First-principles data

With DFT-PBEsol, we obtain for Ge4Si3C in R3m (+1.5% biaxial strain in the (11-20) plane) a density of states within about 0.2 eV of the Fermi level of 0.063 states/eV per atom, an energy relative to the unstrained cell of 5.035 meV/atom and a mean in-plane stress, positive in tension of 2.858 GPa.
Calculations on IrNiCuAl in No. 47 with hybrid DFT (HSE06) yield a density of states within about 0.2 eV of the Fermi level of 0.411 states/eV per atom and a mean Fermi velocity of 6.097 10⁵ m/s.
With DFT (r2SCAN), we obtain for V<sub>3</sub>Ir<sub>3</sub>Ge<sub>2</sub>Si in No. 189 (constrained to the Nb<sub>3</sub>Ir<sub>3</sub>Ge<sub>2</sub>Si lattice) a density of states within about 0.2 eV of the Fermi level of 0.345 states/eV per atom, a spin polarisation near the Fermi level of 5.67 % and a largest spin moment on one atom of 1.888 μB.
Calculations on TbRu2CP in Cmcm with OFR2 yield a density of states within about 0.2 eV of the Fermi level of 0.919 states/eV per atom, a spin polarisation near the Fermi level of -62.86 % and a largest spin moment on one atom of 5.678 μB.
With vdW-DF-cx, we obtain for PdNi<sub>2</sub>InSb in No. 156 a density of states within about 0.2 eV of the Fermi level of 0.559 states/eV per atom.
Calculations on Sb6TeSe3 in Pm (+1.2% biaxial strain in the (100) plane) with WC yield a density of states within about 0.2 eV of the Fermi level of 0.431 states/eV per atom.
With DFT (r2SCAN), we obtain for NbW<sub>2</sub> in No. 227 (constrained to the ZrW<sub>2</sub> lattice) a density of states within about 0.2 eV of the Fermi level of 1.020 states/eV per atom, a shear modulus (Hill average) of 73.26 GPa, a Young's modulus (Hill average) of 195.9 GPa, an elastic constant C11 of 273.4 GPa, an elastic constant C12 of 163.9 GPa and an elastic constant C44 of 89.09 GPa.
With DFT (r2SCAN), we obtain for ordered In<sub>0.5</sub>Ga<sub>0.5</sub>As<sub>0.25</sub>Sb<sub>0.75</sub> in No. 166 (remark: doubtful) a density of states within about 0.2 eV of the Fermi level of 0.548 states/eV per atom.